Q: What does DD-PBE0 on HSE06 geometries give for the Mg–Cu complex (Mg_Al–Cu_i) in sapphire (Al2O3) (charge +1, spin 1/2, about C1 symmetry, nucleus: Mg with 6 O at 1.91 to 2.08 Å and 1 Cu at 2.20 Å, part of the defect, 2.2 Å from the atom with the most spin) (remark: the isotropic part lacks core polarization)?
A: The A_iso(²⁵Mg) is 1.36 MHz and the axial component b of the ²⁵Mg hyperfine tensor (A∥ = A_iso + 2b) is -0.24 MHz.

Task: estimate the hybrid DFT (HSE06) result for an Ir atom occupying a Ti lattice site in rutile TiO2 (space group P42/mnm, No. 136) (charge +2, spin 3/2, about D2h symmetry, nucleus: Ti with 6 O at 1.93 to 2.06 Å, 3.63 Å from the atom with the most spin, mean of 4 alike) (remark: hardly checked against measurements for such a metal).
Answer: ⁴⁷Ti isotropic hyperfine coupling constant -0.60 MHz and ⁴⁷Ti anisotropic hyperfine coupling b (A∥ = a + 2b) -0.15 MHz

Task: estimate the PW6B95-D3(BJ)//ωB97X-D3(BJ) result for a ligand-transfer intermediate in the gas-phase reaction CuI + BCl3 → CuCl + BCl2I (singlet, with both the old and the new bonds) (remark: not checked against measurements).
Answer: H − H(separated reactants) at 298 K -25.0 kJ/mol

Task: estimate the r2SCAN with HSE06 band edges result for interstitial Au in rhombohedral YOF (remark: a lower state may be missing; the guest may have taken a host atom's site).
Answer: ZPL energy for hole capture by the -1 charge state 3.83 eV, relaxation energy E_rel (hole capture, initial charge -1) 1.94 eV and emission linewidth at 300 K for hole capture by the -1 charge state 0.78 eV

Task: estimate the r2SCAN + Landauer transport result for the (10-16)[1-210] symmetric tilt grain boundary in hcp Zr (remark: this method missed its lab check; the boundary changed form in its last relaxation).
Answer: areal resistance 2.56 fΩ m², electron reflection coefficient R (mean) 60.3 % and G/A (Landauer) 0.2357 ×10¹⁵ S/m²

Q: What does r2SCAN-D4//ωB97X-D3(BJ) give for the gas-phase ligand exchange Ir(Me-amd)(CO)2 + Al(CH3)3 → Ir(CH3)(CO)2 + Al(Me-amd)(CH3)2 (Me-amd: N,N'-dimethylacetamidinate) (remark: not checked against measurements)?
A: The enthalpy of reaction at 298 K is 26.1 kJ/mol.

Q: What does DFT (r2SCAN) give for an O atom (bonded to 2 In, 1 Ga and 1 Zn; to 1 In, 1 Ga and 1 Zn without the defect; 2.68 Å from the defect) at an O vacancy holding two H (charge +2; as one H on metal and a hydroxyl; the missing O was bonded to 1 In, 1 Ga and 2 Zn; nearest metals Zn at 1.9 Å, Zn at 2.0 Å, Ga at 2.2 Å, In at 2.4 Å and Ga at 3.5 Å) in amorphous In-Ga-Zn oxide (In:Ga:Zn = 1:4:1) (remark: such values missed their lab check; a learned potential made the glass; the structure isn't a minimum in HSE06; the sign means little, as η is near 1)?
A: The ¹⁷O C_Q is 3.88 MHz and the EFG asymmetry parameter η is 0.90.

Task: estimate the DD-r2SCAN + one-dimensional multiphonon theory with HSE06 coupling result for a F atom occupying an O lattice site in cubic Y2O3 (space group Ia-3, No. 206) (net spin 1 μB at charge 0 and 0 μB at charge -1, in a metastable form at charge -1) (remark: a lower electronic state was found; such values missed their lab check badly, and real capture can be far faster).
Answer: direct nonradiative multiphonon electron capture cross section at T = 300 K, initial charge state 0 2.4e-14 cm²

Task: estimate the hybrid DFT (HSE06) result for S on O's site in rutile SnO2 (space group P42/mnm) (net spin 1 μB at charge +5 and 0 μB at charge +4) (remark: one charge is never the lowest (negative U); the same atoms are lower as another defect; it has rearranged away from the named sites; an unsure charge correction; such energies were too low in their lab check).
Answer: vertical PL energy, conduction band electron captured by the defect at q = +5 0.59 eV and vertical photoionisation energy for hole release from charge state +5 2.27 eV

Task: estimate the hybrid DFT (HSE06) result for a near-interface Si dangling bond with three Si back-bonds at HfO2/Si(001) (0.6 Å into the Si from interface 1, the upper (001) face of Si against HfO2, total charge 0, reaction: Si• + NH3 → Si-NH2 + H) (remark: one path at one site in one model; the bonds that change differ from those named; the released atom ends up bonded, not free; not checked against measurements).
Answer: ETS relative to neutral DB + NH3(g) 1.69 eV

Task: estimate the r2SCAN ΔSCF result for Be on Ga's site next to interstitial H in zinc-blende GaAs (space group F-43m) (charge 0, atom: As with 1 Be at 2.23 Å and 3 Ga at 2.45 Å, 2.2 Å from the defect) (remark: such values missed their lab check; one k-point can split like atoms by about 0.3 eV).
Answer: As 3d BE shift vs. pristine crystal -0.15 eV, As 3d initial-state CLS vs. defect-free bulk -0.21 eV and final-state contribution to the As 3d core-level shift relative to the perfect crystal 0.06 eV

Q: What does DFT (r2SCAN) give for a Ga atom (bonded to 5 O; to 4 O without the defect; 3.75 Å from the defect) at an O vacancy (charge +2; the missing O was bonded to 2 Ga and 1 Zn; nearest metals Ga at 1.8 Å, Zn at 2.3 Å, Ga at 2.4 Å, Ga at 3.1 Å and Ga at 3.1 Å) in amorphous Ga-Zn oxide (Ga:Zn = 2:1) (remark: not checked against measurements; a learned potential made the glass; without the cell's charged background, about 0.2 eV higher per unit of positive charge; with the core hole its sign may differ)?
A: The Ga 1s BE shift (initial state only) vs. mean Ga BE of the defect-free film is -0.09 eV and the initial-state gallium 1s core-electron binding energy minus that of the same atom without the defect is 0.05 eV.